ordered In₀.₅Al₀.₅BP₂ in Pmm2, at 7.5 GPa
functional: HSE06
longest distance from B to its first shell of neighbours: 2.036 Å
change in volume: -5.844 %

AlB₂N₃ in Cmc2₁, at 12 GPa
functional: r²SCAN
longest distance from B to its first shell of neighbours: 1.617 Å
change in volume: -3.748 %

iron diboride in Pnma, at 15 GPa
functional: r²SCAN
longest distance from B to its first shell of neighbours: 2.177 Å
change in volume: -4.127 %

B3As2Sb in Imm2, -2.4% biaxial strain in the (010) plane
functional: r²SCAN
longest distance from B to its first shell of neighbours: 2.258 Å
strain normal to the (010) plane: 0.805 %

Mo2CoB2 in Immm, -0.5% biaxial strain in the (001) plane
functional: r²SCAN
longest distance from B to its first shell of neighbours: 2.057 Å
strain normal to the (001) plane: 0.330 %

SrBiBS₄ in C2/m, -2.4% biaxial strain in the (100) plane
functional: r²SCAN
longest distance from B to its first shell of neighbours: 1.796 Å
strain normal to the (100) plane: 1.974 %